First-principles data

At the HSE06 level, pyrochlore Mn2Sc2O7 shows a sizes of the largest moments within atomic spheres (Mn) of 2.66 μB.
At the HSE06 level, trigonal FrCe(SO4)2 (P-3) shows a sizes of the largest moments within atomic spheres (Ce) of 0.94 μB.
According to HSE06, triclinic Li2PbUBr8 (P-1) has a sizes of the largest moments within atomic spheres (U) of 1.93 μB.
According to HSE06, hexagonal Ba2CrNbO6 (P63/mmc) has a sizes of the largest moments within atomic spheres (Cr) of 2.38 μB.
At the HSE06 level, Zn3Mn3O8 (C2/m) shows a sizes of the largest moments within atomic spheres (Mn) of 3.35 μB and a sizes of the largest moments within atomic spheres (O) of 0.12 μB.
At the HSE06 level, hexagonal NbSeS (P-6m2) shows a sizes of the largest moments within atomic spheres (Nb) of 0.58 μB.
At the HSE06 level, orthorhombic Na2VCl4 (Cmmm) shows a sizes of the largest moments within atomic spheres (V) of 2.52 μB.
At the HSE06 level, monoclinic AgZrTeO6 (C2/c) shows a sizes of the largest moments within atomic spheres (Ag) of 0.54 μB.